DFT results

Ce3ScHf2P6 (C2/m) / r2SCAN / number of electrons in occupied 5d states per Ce atom 2.2 / number of electrons in occupied 4f states per Ce atom 1.2 / occupied Ce 4f band center relative to the Fermi level -0.44 eV / number of electrons in occupied 3d states per Sc atom 1.8 / occupied Sc 3d band center relative to the Fermi level -2.77 eV / number of electrons in occupied 5d states per Hf atom 2.8
tetragonal RbClF4 (I4/mcm, no. 140) / r2SCAN / electron eff. mass (ab plane) 2.1 m0 / electron effective mass along the c axis 1.9 m0
orthorhombic FeSeO4 (Pmn21, no. 31) / r²SCAN+U shifted to the HSE06 gap / refractive index n along [100] at λ = 589 nm 1.86 / refractive index for 589 nm light polarised parallel to the b-axis 1.96 / index of refraction for c-polarized light (589 nm) 1.95
tetragonal YLa4Se5 (I4/m, no. 87) / r²SCAN+rVV10 / orbital-resolved DOS at EF for La 5d (eV⁻¹ per La atom) 0.88 / orbital-resolved DOS at EF for La 4f (eV⁻¹ per La atom) 0.22 / orbital-resolved DOS at EF for Y 4d (eV⁻¹ per Y atom) 0.80 / orbital-resolved DOS at EF for Se 4p (eV⁻¹ per Se atom) 0.069